Calculated properties

HSE06 run on Cr2Pd2C in R-3m (remark: doubtful: it includes the strain energy of another functional's geometry) finished: heat of formation = 0.4 eV atom⁻¹
HSE06 run on rhombohedral ScSnO2 in R-3m (remark: doubtful: it includes the strain energy of another functional's geometry) finished: heat of formation = -2.5 eV atom⁻¹
HSE06 run on orthorhombic Co5GaC2 in Immm (remark: not the ground state; doubtful) finished: heat of formation = 0.2 eV atom⁻¹
r2SCAN+rVV10 run on monoclinic HfSbTe4 in C2/m, ultrathin sheet, 1L nanosheet (remark: doubtful: it includes the strain energy of another functional's geometry) finished: heat of formation = -0.4 eV atom⁻¹
rVV10 run on monoclinic NbW3S8 in Pm finished: heat of formation = -1.0 eV atom⁻¹
LDA run on hexagonal RbZnP in P-6m2 (remark: doubtful: it includes the strain energy of another functional's geometry) finished: heat of formation = -0.4 eV atom⁻¹
HSE06 run on monoclinic Ba4Mo2SO7 in C2/m (remark: doubtful: it includes the strain energy of another functional's geometry) finished: heat of formation = -2.2 eV atom⁻¹
PET-OMAD-S (machine-learned potential) run on tetragonal CaIn2Ir4Ge4 in I-42m finished: heat of formation = -0.5 eV atom⁻¹
rVV10 run on Pt2SSe3 in Pm finished: heat of formation = -0.4 eV atom⁻¹
SG4 run on monoclinic Pb2CN2BrCl in Cm finished: heat of formation = -0.4 eV atom⁻¹
OFR2 run on triclinic SnGe2C3Si2 in P1 finished: heat of formation = 0.3 eV atom⁻¹
PET-OMat-S (machine-learned potential) run on Sn3C2Si7 in Cm finished: heat of formation = 0.2 eV atom⁻¹